Computed values

With r2SCAN, we obtain for Cr on In's site in zinc-blende InP [F-43m] (neutral, 3 unpaired electrons) (remark: rough, as its electronic state depends on the k-points) a Cr off-centering distance d$_{off}$ of 0.06 Å.